{"compound": "Ir3RhAl4", "space_group": "I4/mmm", "system": "(100) surface, 6.3 Å film", "method": "r2SCAN", "surface energy [J/m2]": 2.15}
{"compound": "(110) LiVSi2O6 pyroxene surface", "system": "12.5 Å thick", "method": "r²SCAN+D3(BJ)", "ionization energy [eV]": 4.85}
{"compound": "U2O2Te", "space_group": "I4/mmm", "method": "MS-B86bl", "net moment [μB/atom]": 1.20}
{"compound": "Cd4S3Se", "space_group": "P3m1", "system": "neutral Cd vacancy (site 3 of 4), 32-atom cell, from the pure elements", "method": "r²SCAN+D4", "remark": "doubtful: it includes the strain energy of another functional's geometry", "defect formation energy [eV]": 4.40}
{"compound": "HfPt2O6", "space_group": "P-31m", "system": "neutral O monovacancy (V(O)), pure-element reservoirs, 27-atom supercell", "method": "OFR2", "remark": "doubtful: it includes the strain energy of another functional's geometry", "defect formation energy [eV]": 2.70}
{"compound": "HfInSe2", "space_group": "R3m", "method": "r2SCAN", "remark": "doubtful: it includes the strain energy of another functional's geometry", "energy of formation [eV/atom]": -1.06}
{"compound": "(101) Nb5WMn4 surface", "space_group": "P4/mmm", "system": "6.0 Å thick", "method": "PBEsol", "remark": "doubtful: the cells may be in different spin or electronic states, so their differences needn't come from the stated change", "work function [eV]": 4.09}
{"compound": "(110) Sc2ZrZn surface", "space_group": "P4/mmm", "system": "4.5 Å thick", "method": "HISS", "density of states within about 0.2 eV of the Fermi level [states/eV per atom]": 0.761}
{"compound": "Ti2CrN3", "space_group": "C2/m", "system": "Bi substituting for Ti (site 2 of 3), 12.5% Bi", "method": "PBEsol+DMFT", "largest lasting moment of a d shell in the paramagnet [μB]": 2.415, "largest instantaneous moment of a d shell [μB]": 2.776}
{"compound": "(110) V3W6Cr2 surface", "space_group": "C2/m", "system": "4.2 Å thick", "method": "r²SCAN+rVV10", "remark": "doubtful: it includes the strain energy of another functional's geometry", "surface energy [J/m2]": 3.70}
{"compound": "Ge8Si5C3", "space_group": "Cm", "system": "neutral C vacancy (site 1 of 3), 48-atom cell", "method": "r2SCAN", "density of states within about 0.4 eV of the Fermi level [states/eV per atom]": 0.155}
{"compound": "Sc2AlN3", "space_group": "C2/m", "method": "MACE-MPA-0 (machine-learned potential)", "energy of formation [eV/atom]": -1.65}
{"compound": "(001) Sr2Sn surface", "space_group": "Pnma", "system": "20.0 Å thick", "method": "SOGGA", "remark": "doubtful: it includes the strain energy of another functional's geometry", "surface energy [J/m2]": 0.59}
{"compound": "TaNb2Co9", "space_group": "R-3m", "system": "(0001) surface, 12.3 Å film", "method": "SOGGA", "work function [eV]": 4.82}
{"compound": "(11-20) RuO3 surface", "space_group": "P6322", "system": "4.7 Å thick", "method": "HSE12", "remark": "doubtful", "calculated smallest direct gap [eV]": 0.832}
{"compound": "FeSi-type PtAl", "system": "Ru at the Pt position (Ru(Pt)), substitution level 1/16", "method": "r2SCAN", "substitution energy [eV]": 1.42}
{"compound": "HfMn4In", "space_group": "F-43m", "system": "Ti at the Hf position (Ti(Hf)), substitution level 1/4", "method": "MACE-MPA-0 (machine-learned potential)", "substitution energy [eV]": 0.26}
{"compound": "Ru2RhCo3Al6", "space_group": "P1", "system": "Mn at the Co position (Mn(Co)) (site 1 of 3), substitution level 1/9", "method": "SevenNet-0 (machine-learned potential)", "substitution energy [eV]": 0.50}
{"compound": "CaY2HfAs4", "space_group": "P2/m", "method": "HISS", "density of states within about 0.4 eV of the Fermi level [states/eV per atom]": 0.077}
{"compound": "ZnGeO3", "space_group": "Pnma", "system": "Ag at the Zn position (Ag(Zn)), substitution level 1/8", "method": "r2SCAN", "net spin moment of the cell [μB]": 1, "largest spin moment on one atom [μB]": 0.453}
{"compound": "(010) K2HgSeTe surface", "space_group": "P21/m", "system": "9.1 Å thick", "method": "r2SCAN", "ionization energy [eV]": 4.79}
{"compound": "KAuI4O12", "space_group": "P1", "system": "Sn at the I position (Sn(I)) (site 3 of 4), 8.33% Sn doping", "method": "HSE06", "calculated widest gap near the Fermi level [eV]": 1.849, "calculated gap between filled and empty levels [eV]": 1.043, "net spin moment of the cell [μB]": 1, "largest spin moment on one atom [μB]": 0.382}
{"compound": "1T-TaS2", "space_group": "P-3m1", "system": "Zr at the Ta position (Zr(Ta)), 11.1% Zr doping", "method": "r²SCAN+D3(BJ)-ATM", "density of states within about 0.4 eV of the Fermi level [states/eV per atom]": 0.441}
{"compound": "Ta2MoMnRu2", "space_group": "I4mm", "method": "r2SCAN", "remark": "doubtful: the cell and its end members may not have kept one structure", "energy of mixing from Ta3MnRu2 and Mo3MnRu2 in the P4/mmm structure [meV/atom]": 56.82}
{"compound": "(001) BaCa2Sn surface", "space_group": "Cmcm", "system": "9.0 Å thick", "method": "HSE06", "remark": "doubtful: it includes the strain energy of another functional's geometry", "surface energy [J/m2]": 0.60}
{"compound": "ZrRhZnIn", "space_group": "F-43m", "method": "r2SCAN", "density of states within about 0.2 eV of the Fermi level [states/eV per atom]": 0.409, "mean Fermi velocity [10⁵ m/s]": 2.876}
{"compound": "fluorite-type PtAl2", "space_group": "Fm-3m", "system": "Ga substituting for Pt, 1 in 16", "method": "PET-OMat-S (machine-learned potential)", "substitution energy [eV]": 2.24}
{"compound": "ordered CaIn0.5Ga0.5N", "space_group": "P4mm", "system": "neutral Ga antisite on the N site (Ga(N)) (next to 1 Ga), pure-element reservoirs, 24-atom supercell", "method": "PBEsol", "remark": "doubtful", "defect formation energy [eV]": 4.05}
{"compound": "ordered Hf0.25Zr0.5Ti0.25S2", "system": "neutral S monovacancy (V(S)) (site 8 of 8) in a sheet, 36-atom simulation cell", "method": "PBEsol", "calculated widest gap near the Fermi level [eV]": 1.049, "calculated gap between filled and empty levels [eV]": 0.000}
{"compound": "NbWAlC", "space_group": "P-3m1", "system": "neutral Al antisite on the Nb site (Al(Nb)), 32-atom simulation cell", "method": "r²SCAN+rVV10", "density of states within about 0.4 eV of the Fermi level [states/eV per atom]": 0.376}
{"compound": "AuCu7", "space_group": "Fm-3m", "system": "neutral Au-on-Cu antisite (next to 12 Cu), 32-atom cell", "method": "r2SCAN", "remark": "doubtful", "density of states within about 0.4 eV of the Fermi level [states/eV per atom]": 0.295}
{"compound": "ordered Mg0.75Zn0.25O", "space_group": "P4/nmm", "system": "F at the O position (F(O)) (site 1 of 4), 3.12% F doping", "method": "r2SCAN", "lattice constant a [Å]": 2.994, "lattice constant c [Å]": 17.04, "mean distance from the doped site to its 6 nearest neighbours [Å]": 2.232, "change in volume per atom [%]": 1.477}